Computed values

Sr$_3$Pa$_2$PuP$_6$ in C2/m | r2SCAN+rVV10 | resistivity times mean free path along worst axis 59.9 ×10⁻¹⁶ Ω m² | spin polarisation of current 7 %
Cu$_8$As$_2$P in Immm | DFT-r2SCAN | interband ε2 (0.5 eV) 65 | interband ε2 (0.75 eV) 45 | interband ε2 (1 eV) 30 | interband ε2 (1.25 eV) 26 | interband ε2 (1.5 eV) 24 | interband ε2 (2 eV) 17
Au$_4$GaBi$_5$ in C2/m | r2SCAN+rVV10 | interband ε2 (3 eV) 13 | interband ε2 (5 eV) 4.3
Ba$_4$Fe$_3$Se$_{10}$ in P2$_1$/c | r2SCAN+rVV10 | elastic constant (C44) 24.6 GPa | elastic constant (C55) 24.0 GPa | elastic constant (C66) 35.8 GPa | elastic constant (C15) 1.9 GPa | elastic constant (C25) 0.6 GPa | elastic constant (C35) -1.0 GPa
Tl2CaPaTe4 in P2/m | r2SCAN+rVV10 | mean electron mass 5.40 m_e
LiTlIrF6 in C2/c | DFT-r2SCAN | electron density of states mass 24 m_e | effective density of conduction states at 300 K 3e+21 per cm³ | distance to the next conduction band of its spin 0.03 eV | hole mass 20 m_e | hole density of states mass 13 m_e | effective density of valence states at 300 K 1.1e+21 per cm³
ordered Sr$_{1.5}$Ca$_{3.5}$Ag$_2$ in C2/m | DFT-r2SCAN | volume 35 Å³/atom
LaNi$_5$Si$_3$ in Cmcm | DFT-r2SCAN | interband ε2 (0.5 eV) 71 | interband ε2 (0.75 eV) 46 | interband ε2 (1 eV) 39 | interband ε2 (1.25 eV) 29 | interband ε2 (1.5 eV) 26 | interband ε2 (2 eV) 17